Calculated properties

At the r2SCAN, from the optical spectrum level, ZrHSe (R-3m, No. 166) (wavelength: 1064, thickness: 10) shows a plasma frequency of the Drude term of 1.61 eV. According to r2SCAN, from the optical spectrum, KTl2 (P63/mmc, No. 194) has a plasma frequency of the Drude term of 4.35 eV. At the r2SCAN, from the optical spectrum level, ThCu2Sn2 (P4/nmm, No. 129) shows a plasma frequency of the Drude term of 3.12 eV. At the r2SCAN, from the optical spectrum level, Sc2Hf3Ti7N12 (P-3m1) shows a plasma frequency of the Drude term of 5.22 eV. According to r2SCAN+rVV10, from the optical spectrum, KBaCu2P2 (P-3m1, No. 164) has a plasma frequency of the Drude term of 3.49 eV. According to r2SCAN, from the optical spectrum, TaCoP (Pnma, No. 62) (wavelength: 633, thickness: 10) has a plasma frequency of the Drude term of 2.69 eV. According to r2SCAN, from the optical spectrum, PdSb2 (Pa-3, No. 205) has a plasma frequency of the Drude term of 2.92 eV. According to r2SCAN+rVV10, from the optical spectrum, Li2Bi (Cmcm) has a plasma frequency of the Drude term of 4.93 eV. According to r2SCAN+rVV10, from the optical spectrum, Lu2In3Sn3 (R-3m) has a plasma frequency of the Drude term of 6.80 eV. According to r2SCAN, from the optical spectrum, Mg2Pt2SnSb (R3m, No. 160) has a plasma frequency of the Drude term of 6.21 eV. At the r2SCAN+rVV10, from the optical spectrum level, Rb2Te7 (P4/m, No. 83) shows a plasma frequency of the Drude term of 5.68 eV. At the r2SCAN, from the optical spectrum level, MgPdSn (Pnma, No. 62) shows a plasma frequency of the Drude term of 5.02 eV. According to PBEsol, from the optical spectrum, MgRh4Ir4 (I4/mmm) (wavelength: 633, thickness: 10) has a plasma frequency of the Drude term of 3.65 eV. According to r2SCAN+rVV10, from the optical spectrum, Ba2P (R-3m, No. 166) has a plasma frequency of the Drude term of 1.96 eV. According to r2SCAN, from the optical spectrum, Na5Sn (F-43m) has a plasma frequency of the Drude term of 3.89 eV. According to r2SCAN, from the optical spectrum, 1T-TiTe2 (P-3m1) has a plasma frequency of the Drude term of 2.38 eV. According to r2SCAN, from the optical spectrum, BaPdO2 (P4/mmm, No. 123) has a plasma frequency of the Drude term of 2.89 eV. At the PBEsol, from the optical spectrum level, SrTl3 (Fm-3m, No. 225) (wavelength: 532, thickness: 10) shows a plasma frequency of the Drude term of 5.99 eV. At the PBE, from the optical spectrum level, ThSbTe (Immm, No. 71) (wavelength: 633, thickness: 10) shows a plasma frequency of the Drude term of 1.59 eV. According to PBEsol, from the optical spectrum, Pd2BeAl (Fm-3m, No. 225) (wavelength: 633, thickness: 10) has a plasma frequency of the Drude term of 8.11 eV. At the r2SCAN, from the optical spectrum level, Pd2Ga3 (P-3m1) shows a plasma frequency of the Drude term of 5.53 eV. At the r2SCAN, from the optical spectrum level, Pt3Ga2Al3Si (P3m1) shows a plasma frequency of the Drude term of 6.68 eV. At the r2SCAN, from the optical spectrum level, BaInAl3 (I4mm, No. 107) shows a plasma frequency of the Drude term of 3.88 eV. At the r2SCAN, from the optical spectrum level, Sr2CdAl3 (R-3m) shows a plasma frequency of the Drude term of 5.41 eV. According to PBEsol, from the optical spectrum, InNb2NCl2 (P-3m1) (wavelength: 633, thickness: 10) has a plasma frequency of the Drude term of 4.92 eV. According to PBEsol, from the optical spectrum, Y2C (R-3m, No. 166) (wavelength: 633, thickness: 10) has a plasma frequency of the Drude term of 2.68 eV. At the r2SCAN, from the optical spectrum level, orthorhombic perovskite SrNbO3 shows a plasma frequency of the Drude term of 4.66 eV. According to r2SCAN, from the optical spectrum, AlB2-type WB2 has a plasma frequency of the Drude term of 9.45 eV. According to r2SCAN, from the optical spectrum, Sr3Al4Ge4 (Immm, No. 71) has a plasma frequency of the Drude term of 3.55 eV. According to r2SCAN, from the optical spectrum, Li3Sn (P3m1, No. 156) has a plasma frequency of the Drude term of 3.27 eV. According to r2SCAN, from the optical spectrum, Ti4CCl4 (P-3m1) has a plasma frequency of the Drude term of 1.92 eV. According to r2SCAN+rVV10, from the optical spectrum, CsCuI4 (Cm) has a plasma frequency of the Drude term of 3.67 eV.